{"formula": "cubic Ni₃Si", "sg": "Pm-3m", "case": "Ga interstitial migration", "xc": "DFT-r2SCAN", "remark": "not checked against measurements", "migration energy in the (010) plane [eV]": 0.97, "migration barrier in all three dimensions [eV]": 1.38, "highest saddle-point energy along the Ga diffusion path relative to bulk Ga [eV]": 4.51}
{"formula": "α-cristobalite SiO₂(101) with a single-silanol density of 4.9 nm⁻²", "case": "reaction O-SiH(OH)2* + H2O → O-Si(OH)3* + H2 (co-reactant's ligand exchange; following O-H* + SiH(NMe2)3 → O-SiH(NMe2)2* + HNMe2 and then O-SiH(NMe2)2* + H2O → O-SiH(NMe2)(OH)* + HNMe2 and then O-SiH(NMe2)(OH)* + H2O → O-SiH(OH)2* + HNMe2; the grafted Si is bonded to one O of the surface), 1.63 nm² cell", "xc": "HSE06-D3(BJ)//r²SCAN+rVV10", "remark": "r2SCAN+rVV10 missed its lab check on barriers; a higher saddle may lie on the way", "ΔE‡ relative to the adsorbed reactants [eV]": 1.88, "saddle-point energy relative to the reactant asymptote [eV]": 1.14, "E_a,rev (from adsorbed products) [eV]": 2.04}
{"formula": "α-Al₂O₃", "sg": "R-3c", "case": "S_O–V_O pair, in the lowest form on its migration path", "xc": "DD-r²SCAN", "remark": "a rival form or path lies close; not checked against measurements", "relaxation volume in charge state 0 [Å3]": 12.4}
{"formula": "dissociative ionization of gaseous FeCl(CO)₃ into Fe(CO)₃ + Cl⁺ + 2 e⁻ by electron impact", "xc": "CCSD(T)//ωB97X-D3(BJ)", "remark": "not checked against measurements; some of this molecule's thresholds have a large triples correction; a ground state's spin is unsure; spin-contaminated", "thermochemical onset at 0 K [eV]": 16.50}
{"formula": "4H-SiC(0001):OH, with a 1:1 ratio of OH to top-layer Si atoms", "case": "ordered monolayer of the silanetriol C7H10O3Si (O-H* + R-Si(OH)3 → O-Si(OH)2R* + H2O, R = benzyl), 4.88 molecules per nm², 2 per cell", "xc": "rev-vdW-DF2", "remark": "this kind of calculation missed its lab check; on the hexagonally stacked one of this polytype's two terraces; such tilts were far too large; the silanes aren't cross-linked", "average cant angle of the tails, measured from the surface normal [deg]": 12}
{"formula": "a shorted capacitor of polar (Pca21) Hf0.5Zr0.5O2 (111) between Ru(0001) electrodes", "case": "6 cation planes thick, ordered alloy, hcp Ru strained to fit the film, abrupt single-domain model, polarization counted from cubic fluorite, with Zr in place of all the outermost cations at its top interface", "xc": "PBEsol with a finer k-mesh on r²SCAN+rVV10 geometries", "remark": "not checked against measurements", "energy difference between the two polarisation directions (upward minus downward) [J m⁻²]": -0.03}
{"formula": "rutile (TiO₂)", "case": "Ni_Ti center, charge +2, spin 1, about Cs symmetry, nucleus: O with 1 Ni at 1.87 Å and 2 Ti at 1.93 to 2.10 Å, 2.6 Å from the atom with the most spin", "xc": "DFT-HSE06", "remark": "a lower, rearranged state exists; the ground state is unsure", "isotropic ¹⁷O HFCC [MHz]": -6.22, "axial component of the ¹⁷O hyperfine tensor, (A∥ − A_iso)/2 [MHz]": 2.99, "¹⁷O quadrupole coupling constant [MHz]": -7.87, "nuclear quadrupole coupling asymmetry η": 0.35, "site spin magnetisation (Voronoi-cell integration) [electrons]": 0.059, "PAW-sphere s spin population of the atom [electrons]": 0.002}
{"formula": "bare β-Si3N4(0001)", "case": "C atom (bonded to O and W, and to N of the surface; one of 3 alike) of intact adsorbed W(CO)6, coverage 0.67 per nm²", "xc": "r²SCAN+rVV10", "remark": "the surface is metastable, as it has a lower form", "bond length d(C-O) [Å]": 1.39, "bond length d(C-W) [Å]": 2.11, "carbon–nitrogen bond distance to the surface [Å]": 1.40, "vertical offset Δz from the highest non-H atom of the pre-adsorption surface [Å]": 0.9}
{"formula": "a-GaZnO (Ga:Zn = 1:2)", "case": "Ga atom (bonded to 4 O; 3.00 Å from the defect) at interstitial H (charge +1; as a hydroxyl; nearest metals Zn at 2.2 Å, Ga at 2.5 Å, Zn at 2.5 Å, Zn at 2.9 Å and Ga at 3.0 Å)", "xc": "DFT-r2SCAN", "remark": "not checked against measurements; a learned potential made the glass; without the cell's charged background, about 0.2 eV higher per unit of positive charge; with the core hole its sign may differ", "ΔE_B(Ga 1s, initial state) with respect to the pristine-film Ga average [eV]": -0.41, "Ga 1s binding energy shift without final-state effects, relative to the same atom in the absence of the defect [eV]": 0.20}
{"formula": "Sc_Cu substitutional defect at the Σ5(210)[001] STGB in fcc Cu", "case": "one Sc atom per 0.14 nm² of boundary, pulled along its normal at 0 K with the lateral lattice held, 30-site bicrystal 3.6 Å across at its narrowest with boundaries 12 Å apart, strain counted from the clean bicrystal's length", "xc": "DFT-r2SCAN", "most-stretched Cu–Cu bond length at 0% strain [Å]": 2.41, "distance from the center of the largest void to the nearest nucleus at 0% strain [Å]": 1.8}
{"formula": "reaction TiBr₄* + SiI₃* → TiBr₃* + SiBrI₃* on C49-TiSi₂(021) with Si termination (axis convention a < c < b)", "xc": "RPBE//rev-vdW-DF2", "remark": "an adsorbed state has a lower form, perhaps behind a barrier; the surface itself rearranges; an adsorbate has partly split; close to its periodic image, so may depend on the cell's size; only an estimate, as no saddle converged; further bonds break past the saddle", "activation barrier from reactants adsorbed at infinite separation [eV]": 1.70}
{"formula": "rutile GeO₂", "case": "F_O–N_O pair, charge +1, spin 1/2, about C2v symmetry, nucleus: O with 3 Ge at 1.88 to 1.91 Å, 3.18 Å from the atom with the most spin, mean of 2 alike", "xc": "PBEsol on HSE06 geometries", "isotropic ¹⁷O HFCC [MHz]": 0.64, "axial component of the ¹⁷O hyperfine tensor, (A∥ − A_iso)/2 [MHz]": -0.44, "¹⁷O quadrupole coupling constant [MHz]": 7.78, "site spin magnetisation (Voronoi-cell integration) [electrons]": 0.001}
{"formula": "amorphous phase of In-Ga-Zn-O with 3:2:1 cation stoichiometry", "case": "O atom (of a hydroxyl; neighbours Ga at 1.85 Å (which has 4 O), Zn at 2.18 Å (5 O); H at 0.972 Å; 0.97 Å from the defect) at interstitial H (charge +1; as a hydroxyl; nearest metals Ga at 2.4 Å, Zn at 2.5 Å, Ga at 3.1 Å, In at 3.2 Å and Zn at 3.7 Å), 1 eV broadening, energy scale calibrated to ZnO's measured peak", "xc": "LAK with a full core hole on r²SCAN geometries", "remark": "not checked against measurements; a learned potential made the glass", "O K-edge peak absorption cross section (single peak) [Mb]": 1.56}
{"formula": "monoclinic HfO₂", "sg": "P2₁/c", "case": "Nb_Hf–Sr_Hf pair, charge 0, spin 1/2, about C1 symmetry, nucleus: O with 1 O at 2.08 Å and 4 Hf at 2.19 to 2.46 Å, 2.08 Å from the atom with the most spin", "xc": "PBEsol on HSE06 geometries", "remark": "this charge is never the stable one", "isotropic ¹⁷O HFCC [MHz]": -58.7, "axial component of the ¹⁷O hyperfine tensor, (A∥ − A_iso)/2 [MHz]": -62.9, "¹⁷O quadrupole coupling constant [MHz]": -5.70, "site spin magnetisation (Voronoi-cell integration) [electrons]": 0.398}
{"formula": "a shorted capacitor of wurtzite Zn0.67Mg0.33O (0001) between N-ended ZrN(111) electrodes", "case": "8 cation planes thick, ordered alloy with zigzag chains of the rarer cation, rock-salt ZrN strained to fit the film, abrupt single-domain model", "xc": "RPBE on r²SCAN+rVV10 geometries", "remark": "not checked against measurements; an electrode reconstructed; a band edge is near the Fermi level in r2SCAN+rVV10, so carriers may spill into the film", "electric field in the film perpendicular to the interfaces (positive in the polarisation direction) [MV/cm]": -3.2}
{"formula": "O vacancy plus H close to the interface between monoclinic-phase HfO₂(001) and amorphous SiO₂", "case": "1.5 Å into the monoclinic HfO2 from interface 1", "xc": "DFT-HSE06", "remark": "one site in one model; the passivant doesn't stay bonded at the defect; the defect moves or rebonds away from this site; its depth differs with its charge", "net spin polarization N↑ − N↓ in charge state +3 [μ_B]": 0.00, "distance from the H atom to its nearest bonded neighbor, O, in the +3 charge state [Å]": 0.966, "q_IAO(H), charge state +3 [e]": 0.43}
{"formula": "the reaction Ni(EtCp)2* → Ni(EtCp)* + (EtCp)* on Al/Ni-terminated NiAl(110) precovered with 12.2 Al per nm²", "case": "1.64 nm² cell", "xc": "r²SCAN+rVV10//rev-vdW-DF2", "remark": "the same calculation in rev-vdW-DF2 missed its lab check on clean surfaces' barriers; DFT didn't follow the whole path; it binds differently on the clean surface; the clean surface's value is doubtful", "ΔE_TS relative to the clean surface (gas-phase reference for both) [eV]": -0.55}
{"formula": "zinc-blende SiGe", "sg": "F-43m", "case": "Ag on Si's site, an ordered alloy, charge -1, spin 1, about C3v symmetry", "xc": "r²SCAN on HSE06 geometries", "remark": "the ground state is unsure", "total silver spin population [electrons]": 0.28, "total germanium spin population [electrons]": 1.19, "total silicon spin population [electrons]": 0.53}
{"formula": "vitreous GeS₂", "case": "reaction S-S + NH3 → S-NH2 + H-S of one molecule with one S-S bond, mean over 3 typical bonds", "xc": "PBE0-D3(BJ) on r²SCAN+rVV10 geometries", "remark": "the same calculation in r2SCAN+rVV10 missed its lab check on reaction energies; a learned potential made the glass; many such bonds gave no path; at some sites it includes a lasting rearrangement of the glass", "ΔE_r with respect to the isolated gas molecule and the empty glass host (exothermic if < 0) [eV]": 0.34}
{"formula": "amorphous phase of In-Ga-Zn-O with 2:3:1 cation stoichiometry", "case": "Zn atom (bonded to 5 O; to 4 O without the defect; 2.61 Å from the defect) at interstitial H (charge +1; as a hydroxyl; nearest metals Ga at 2.5 Å, Zn at 2.6 Å, Zn at 2.8 Å, In at 2.9 Å and In at 2.9 Å)", "xc": "DFT-r2SCAN", "remark": "not checked against measurements; a learned potential made the glass; without the cell's charged background, about 0.2 eV higher per unit of positive charge; with the core hole its sign may differ", "ΔE_B(Zn 1s, initial state) with respect to the pristine-film Zn average [eV]": 0.24, "Zn 1s binding energy shift without final-state effects, relative to the same atom in the absence of the defect [eV]": 0.21}
{"formula": "amorphous phase of In-Ga-Zn-O with 10:1:1 cation stoichiometry", "case": "O atom (bonded to 4 In at 2.08 to 2.28 Å), defect-free, quenched sample 7", "xc": "HSE06 on r²SCAN geometries", "remark": "such values missed their lab check; a learned potential made the glass", "oxygen-17 quadrupolar coupling C_Q [MHz]": -1.44}
{"formula": "amorphous phase of In-Ga-Zn-O with 3:1:2 cation stoichiometry", "case": "Zn atom (neighbours O at 1.96, 1.98 and 2.00 Å; H at 1.64 Å; nearest metal Zn at 3.05 Å; 1.64 Å from the defect) at interstitial H (charge -1; as H on metal; nearest metals Zn at 1.6 Å, Zn at 1.8 Å, Zn at 3.0 Å, Zn at 3.6 Å and Ga at 3.7 Å)", "xc": "LAK on r²SCAN geometries", "remark": "such values missed their lab check; a learned potential made the glass; usually not the lowest form at this charge; includes a lasting rearrangement of the glass; the sign means little, as η is near 1", "electric quadrupole interaction constant C_Q(⁶⁷Zn) [MHz]": -18.8, "asymmetry parameter of the nuclear quadrupole interaction": 0.97}
{"formula": "crystalline GaAlAs₂ (P-4m2) with 6.8×10²⁰ cm⁻³ of Se impurities at 3.12% As-site occupancy", "case": "ordered alloy, periodic array of neutral dopants, at the undoped r2SCAN lattice, no spin-orbit coupling", "xc": "TASK on r²SCAN geometries", "remark": "not checked against measurements", "doped-to-undoped band velocity ratio at the Fermi surface, corrected for supercell band folding": 0.99, "retained spectral weight (unfolded band, Fermi surface) [%]": 93, "fraction of the band's weight on selenium at the Fermi surface [%]": 3.0, "site-projected band weight at the Fermi surface (replaced atom, before doping) [%]": 1.2}
{"formula": "aqueous [Ag(C₂H₄NO₂)(OH)]⁻ ion", "case": "linear, singlet, ligand bound by 1 amine N; ligand, in any protonation state: glycinate", "xc": "B3LYP-D4/C-PCM with 12 explicit outer waters", "Ag–N(ligand amine) distance (mean) [Å]": 2.150, "mean Ag–OH bond distance [Å]": 2.120, "number of H-bonds donated to outer-shell waters": 1, "number of hydrogen bonds accepted from outer-sphere water molecules": 7}
{"formula": "gas-phase proton-transfer reaction TaCl₅ + CH₃CH₂OH → Ta(CH₃CH₂O)Cl₄ + HCl", "xc": "transition-state theory with Eckart tunneling on PBE0-D3(BJ)//ωB97X-D3(BJ)", "remark": "the same calculation in ωB97M-V missed its lab check on rates; overstated, as the saddle lies below the reactants", "log10 k at 100 °C (high-pressure limit, k in cm³ molecule⁻¹ s⁻¹)": -13.0, "log10 k at 200 °C (high-pressure limit, k in cm³ molecule⁻¹ s⁻¹)": -13.3, "log10 k at 300 °C (high-pressure limit, k in cm³ molecule⁻¹ s⁻¹)": -13.5, "log10 k at 400 °C (high-pressure limit, k in cm³ molecule⁻¹ s⁻¹)": -13.6}
{"formula": "Cl⁻ + GaCl(NiPr₂)⁺ ion-pair channel of gas-phase GaCl₂(NiPr₂) under electron impact", "xc": "r²SCAN-D4//ωB97X-D3(BJ)", "remark": "not checked against measurements", "thermochemical onset at 0 K [eV]": 7.23}
{"formula": "O vacancy with added 2 F near the interface of HfO2/SiO2 on Si(001) (model 2)", "case": "0.0 Å into the Si from interface 1, the upper (001) face of Si against SiO2", "xc": "DFT-r2SCAN", "remark": "one site in one model; not checked against measurements", "binding energy (positive if bound) relative to 2 separate atoms of interstitial F 6.6 Å into the Si (Fermi level at the VBM of Si) [eV]": 3.46, "binding energy (positive if bound) relative to 2 separate atoms of interstitial F 6.6 Å into the Si (Fermi level at mid-gap of Si) [eV]": 4.22, "binding energy (positive if bound) relative to 2 separate atoms of interstitial F 6.6 Å into the Si (Fermi level at the CBM of Si) [eV]": 4.44}
{"formula": "amorphous Ru₅₀Zr₅₀ with one added Ge atom", "case": "relaxed from the largest voids, mean over sites", "xc": "DFT-r2SCAN", "remark": "not checked against measurements; a learned potential made the glass", "solution energy referenced to bulk Ge [eV]": -1.10, "solution energy at the easiest hop's saddle against bulk Ge [eV]": 0.08}
{"formula": "gaseous Nb(NMe2)2", "case": "name: bis(dimethylamido)niobium", "xc": "binary-encounter-Bethe (BEB) theory on G0W0 levels//ωB97X-D3(BJ)", "remark": "not checked against measurements", "total ionization cross section at an incident electron energy of 50 eV [Å²]": 24.3, "total ionization cross section at an incident electron energy of 70 eV [Å²]": 25.1, "total ionization cross section at an incident electron energy of 100 eV [Å²]": 24.0, "total ionization cross section at an incident electron energy of 200 eV [Å²]": 18.7, "total ionization cross section at an incident electron energy of 500 eV [Å²]": 10.8, "total ionization cross section at an incident electron energy of 1000 eV [Å²]": 6.54}
{"formula": "dissociation of adsorbed CH₃CH(CH₃)OH into adsorbed CH₃CH(CH₂)OH and H on C₂H₅-precovered Ru(0001) (4.9 C₂H₅ per nm²)", "case": "1.02 nm² cell", "xc": "harmonic transition-state theory on RPBE//rev-vdW-DF2", "remark": "the layer has a lower arrangement that the search missed; the search may have missed a lower arrangement of the layer; may be too fast, as any rise to the separated fragments isn't counted; the reactant is unbound in this method, so this means little", "log₁₀ of the forward rate constant k_f (s⁻¹) at 200 °C": 0.8, "log₁₀ of the forward rate constant k_f (s⁻¹) at 300 °C": 2.8, "log₁₀ of the forward rate constant k_f (s⁻¹) at 400 °C": 4.2}
{"formula": "H₂O* + F* → HF* + OH* on Pt(111)", "xc": "r²SCAN+rVV10//rev-vdW-DF2", "remark": "the same calculation in rev-vdW-DF2 missed its lab check; a lower minimum lies just before the saddle; the saddle is mainly another motion than the bond's breaking; the top lies below the separated reactants or products", "activation barrier from reactants adsorbed at infinite separation [eV]": -0.09}
{"formula": "the reaction Al(N(CH3)2)Br2* → AlBr2* + N(CH3)2* on Al-terminated D023-ZrAl3(110)", "xc": "harmonic transition-state theory on optB88-vdW//rev-vdW-DF2", "remark": "the same calculation in rev-vdW-DF2 missed its lab check on barriers", "log₁₀ of the forward rate constant k_f (s⁻¹) at 200 °C": 5.2, "log₁₀ of the forward rate constant k_f (s⁻¹) at 300 °C": 6.7, "log₁₀ of the forward rate constant k_f (s⁻¹) at 400 °C": 7.7, "log10(k_rev/s⁻¹) at 300 °C, per site at unit coverages": 6.5, "log10 of the probability of reaction per surface impingement from the gas at 300 °C": 0.0}